Computed values

We ran r²SCAN+D3(BJ)-ATM on the (101) surface of Sr2PdIn2Sn4 (I4/mmm) (11.4 Å film) and found that its density of states within about 0.2 eV of the Fermi energy is 0.473 states/eV per atom. When Zn_Ga in Ti10Ga6C (No. 162) (1 out of 18) is calculated with r²SCAN+SOC (remark: doubtful: it includes the strain energy of another functional's geometry), the ΔE_sub is 1.06 eV. We ran DFT-PBEsol on Be_Fe in CoFe (No. 221) (1 out of 16) and found that its density of states within about 0.4 eV of the Fermi energy is 0.810 states/eV per atom, its spin polarization around the Fermi energy is -59.79 %, its total spin moment m_s of the cell is 67.11 Bohr magnetons and its largest atomic spin magnetic moment is 2.702 Bohr magnetons. When Ni3Zn2O8 (No. 12) is calculated with PBEsol+DMFT, the maximum PM-phase persistent d-shell moment is 0.030 Bohr magnetons and the maximum short-time (τ = 0) d-shell moment is 1.191 Bohr magnetons. When a (1 1 0) slab of Sc2ZrCo3 (No. 123) (8.8 Å thick film) is calculated with HSEsol (remark: doubtful: it includes the strain energy of another functional's geometry), the surface energy γ is 2.04 J m-2. When the (110) surface of InAlS2 (C2/m) (15.2 Å film) is calculated with DFT-HSE06, the calculated E_gap is 0.72 eV. We ran TASK on P substituting for Se (site 1 of 2) in Cd5SSe2Te2 (Cm) (1 in 6) and found that its calculated largest gap near E_F is 1.785 eV and its calculated E_gap (HOMO-LUMO) is 0.000 eV. We ran DFT-HSE06 on neutral v_Sn (next to 2 Au, 3 Cu, 1 In and 3 Sn) in Au2Cu3InSn6 (No. 8) (simulation box of 36 atoms) and found that its density of states within about 0.4 eV of the Fermi energy is 0.323 states/eV per atom. When Ta5Mo4Ni (No. 123) is calculated with EAM (force field), the wavenumber of the lowest-lying optical phonon at the Brillouin zone centre (negative if imaginary) is 50.54 cm^-1. We ran HSEsol on YRuPdSi2 (No. 119) and found that its density of states within about 0.4 eV of the Fermi energy is 0.307 states/eV per atom. When ScRuCoP2 (No. 119) is calculated with r²SCAN+rVV10, the density of states within about 0.2 eV of the Fermi energy is 0.402 states/eV per atom. We ran DFT-HSE06 on a slab model of the (10-10) surface of Ba7Sr4Ca (thickness ≈ 12 Å, indices referred to the ordered cell, K substituted for the outermost Ba) and found that its work function φ is 2.31 eV.